A substitutional Co impurity at the Al site in triclinic Y4Al4O11 (P1) was studied in the study of a defect (r2SCAN, against HSE06's band edges), where its defect's formation energy in mid-gap, under the growth that favours it equals 2.45 eV.